The (110) facet of zirconium orthosilicate (ZrSiO4) in I4_1/amd, #141 (7.0 Å film) was studied in GGA-PBEsol, where its mean nearest-neighbor separation equals 1.725 Å, its film thickness t from the outermost nuclear positions equals 6.556 Å and its shortest nearest-neighbor distance equals 1.632 Å.
Within GGA-PBE, the (10-10) facet of Pd3CuSn4 in P-3m1, #164 (10.7 Å film) is found to have a mean nearest-neighbor separation of 2.707 Å, a film thickness t from the outermost nuclear positions of 9.241 Å and a shortest nearest-neighbor distance of 2.644 Å.
Within GGA-PBE, the (11-20) facet of InGaAlAs3 in P3m1, #156 (6.2 Å film) is found to have a mean nearest-neighbor separation of 2.507 Å, a film thickness t from the outermost nuclear positions of 4.921 Å and a shortest nearest-neighbor distance of 2.453 Å.
Within GGA-PBE, the (110) facet of monoclinic cobalt monogermanide in C2/m, #12 (10.7 Å film) is found to have a mean nearest-neighbor separation of 2.359 Å, a film thickness t from the outermost nuclear positions of 10.15 Å and a shortest nearest-neighbor distance of 2.304 Å.
Within GGA-PBEsol, the (001) facet of nickel monosilicide (NiSi) in Pmmn, #59 (9.4 Å film) is found to have a mean nearest-neighbor separation of 2.337 Å, a film thickness t from the outermost nuclear positions of 7.867 Å and a shortest nearest-neighbor distance of 2.336 Å.
Within PBE+D3(BJ), a two-dimensional crystal of HfPtSSe3 in Cm, #8 (1 layer) is found to have a mean nearest-neighbor separation of 2.519 Å, a thickness between the outermost atoms of 3.304 Å, a unit-cell parameter a of 3.674 Å and a b of 6.058 Å.
The (100) facet of LaSbTe in P4/nmm, #129 (6.6 Å film) was studied in GGA-PBE, where its mean nearest-neighbor separation equals 3.152 Å, its film thickness t from the outermost nuclear positions equals 4.475 Å and its shortest nearest-neighbor distance equals 3.098 Å.
Within GGA-PBEsol, the (111) surface of fluorite-type CoSi2 in Fm-3m (6.1 Å film) is found to have a mean nearest-neighbor separation of 2.277 Å, a film thickness t from the outermost nuclear positions of 4.422 Å and a shortest nearest-neighbor distance of 2.269 Å.
A two-dimensional crystal of Hf3S2Se2Te2 in C2/m, #12 (2 layers) was studied in r2SCAN+D3(BJ), where its mean nearest-neighbor separation equals 2.629 Å, its thickness between the outermost atoms equals 10.26 Å and its mean interlayer distance equals 6.489 Å.
The (10-10) surface of KAgBr2 in P-3m1 (14.7 Å film) was studied in r²SCAN, where its mean nearest-neighbor separation equals 2.946 Å, its film thickness t from the outermost nuclear positions equals 13.41 Å and its shortest nearest-neighbor distance equals 2.806 Å.
The (11-20) facet of wurtzite gallium(III) antimonide in P6_3mc, #186 (10.8 Å film) was studied in GGA-PBEsol, where its mean nearest-neighbor separation equals 2.626 Å, its film thickness t from the outermost nuclear positions equals 9.057 Å and its shortest nearest-neighbor distance equals 2.602 Å.
Within r²SCAN, the (10-10) facet of layered hexagonal aluminium nitride (8.6 Å film) is found to have a mean nearest-neighbor separation of 1.878 Å, a film thickness t from the outermost nuclear positions of 6.704 Å and a shortest nearest-neighbor distance of 1.856 Å.
The (001) facet of manganese disulphide (MnS2) in Pa-3, #205 (10.9 Å film) was studied in GGA-PBEsol, where its mean nearest-neighbor separation equals 2.224 Å, its film thickness t from the outermost nuclear positions equals 9.709 Å and its shortest nearest-neighbor distance equals 2.213 Å.
The (010) facet of TaNbAsP in Imm2, #44 (10.2 Å film) was studied in GGA-PBEsol, where its mean nearest-neighbor separation equals 2.511 Å, its film thickness t from the outermost nuclear positions equals 8.812 Å and its shortest nearest-neighbor distance equals 2.458 Å.
A (110) film of In (about 15 Å thick, with Sn for the outermost In) was studied in GGA-PBE, where its mean nearest-neighbor separation equals 3.333 Å, its thickness between the outermost atoms equals 12.32 Å and its first-neighbor distance from a substitutional site to the film's host atoms equals 3.319 Å.
The (010) surface of VW2Ge2Si4 in Fmmm (8.0 Å film) was studied in GGA-PBE, where its mean nearest-neighbor separation equals 2.543 Å, its film thickness t from the outermost nuclear positions equals 7.083 Å and its shortest nearest-neighbor distance equals 2.467 Å.
The (0001) surface of TaGe2 in P6222 (11.2 Å film) was studied in GGA-PBEsol, where its mean nearest-neighbor separation equals 2.599 Å, its film thickness t from the outermost nuclear positions equals 9.383 Å and its shortest nearest-neighbor distance equals 2.547 Å.
Within PBE+D3(BJ), a two-dimensional crystal of Janus SnSSe in P3m1, #156 (4 layers) is found to have a mean nearest-neighbor separation of 2.645 Å, a thickness between the outermost atoms of 20.83 Å and a mean interlayer distance of 5.916 Å.
Within GGA-PBE, the (11-20) facet of GaAl4Sb5 in R3m, #160 (8.8 Å film) is found to have a mean nearest-neighbor separation of 2.684 Å, a film thickness t from the outermost nuclear positions of 7.219 Å and a shortest nearest-neighbor distance of 2.670 Å.
The (001) facet of orthorhombic platinum monosilicide in Pnma, #62 (5.9 Å film) was studied in GGA-PBEsol, where its mean nearest-neighbor separation equals 2.398 Å, its film thickness t from the outermost nuclear positions equals 4.826 Å and its shortest nearest-neighbor distance equals 2.375 Å.
The (11-20) surface of CdAg in P-6m2 (9.0 Å film) was studied in GGA-PBEsol, where its mean nearest-neighbor separation equals 2.828 Å, its film thickness t from the outermost nuclear positions equals 7.459 Å and its shortest nearest-neighbor distance equals 2.802 Å.
Within GGA-PBE, the (001) facet of wolframite-type scandium orthotantalate (7.7 Å film) is found to have a mean nearest-neighbor separation of 1.938 Å, a film thickness t from the outermost nuclear positions of 6.801 Å and a shortest nearest-neighbor distance of 1.856 Å.
Within GGA-PBE, the (010) surface of ScGaAlN3 in Imm2 (6.6 Å film) is found to have a mean nearest-neighbor separation of 2.088 Å, a film thickness t from the outermost nuclear positions of 4.447 Å and a shortest nearest-neighbor distance of 2.042 Å.
Within r²SCAN, the (110) facet of thorium monosulphide (ThS) in Fm-3m, #225 (8.0 Å film) is found to have a mean nearest-neighbor separation of 2.822 Å, a film thickness t from the outermost nuclear positions of 6.170 Å and a shortest nearest-neighbor distance of 2.780 Å.
Within GGA-PBEsol, the (010) facet of WMn in Cmmm, #65 (8.6 Å film) is found to have a mean nearest-neighbor separation of 2.553 Å, a film thickness t from the outermost nuclear positions of 6.421 Å and a shortest nearest-neighbor distance of 2.552 Å.
Within GGA-PBEsol, the (010) surface of TaNbP2 in Pc (9.4 Å film) is found to have a mean nearest-neighbor separation of 2.461 Å, a film thickness t from the outermost nuclear positions of 8.398 Å and a shortest nearest-neighbor distance of 2.362 Å.
The (110) facet of TiVC2 in P4/mmm, #123 (8.4 Å film) was studied in GGA-PBEsol, where its mean nearest-neighbor separation equals 2.038 Å, its film thickness t from the outermost nuclear positions equals 6.410 Å and its shortest nearest-neighbor distance equals 1.922 Å.
The (001) facet of manganese ditelluride (MnTe2) in Pa-3, #205 (12.8 Å film) was studied in GGA-PBE, where its mean nearest-neighbor separation equals 2.713 Å, its film thickness t from the outermost nuclear positions equals 11.88 Å and its shortest nearest-neighbor distance equals 2.679 Å.
The (110) surface of TaMn2Al in Fm-3m (6.3 Å film) was studied in GGA-PBEsol, where its mean nearest-neighbor separation equals 2.540 Å, its film thickness t from the outermost nuclear positions equals 4.360 Å and its shortest nearest-neighbor distance equals 2.529 Å.
The (100) facet of TlBiSSe in C2/m, #12 (22.6 Å film) was studied in GGA-PBE, where its mean nearest-neighbor separation equals 2.947 Å, its film thickness t from the outermost nuclear positions equals 21.87 Å and its shortest nearest-neighbor distance equals 2.823 Å.
Within rev-vdW-DF2, a sheet of WSTe in P-3m1 (1 layer) is found to have a mean nearest-neighbor separation of 2.536 Å, a thickness between the outermost atoms of 3.409 Å and a unit-cell parameter a of 3.352 Å.
Within GGA-PBEsol, the (001) facet of sodium lanthanum oxide (NaLaO2) in I4_1/amd, #141 (5.7 Å film) is found to have a mean nearest-neighbor separation of 2.344 Å, a film thickness t from the outermost nuclear positions of 2.913 Å and a shortest nearest-neighbor distance of 2.301 Å.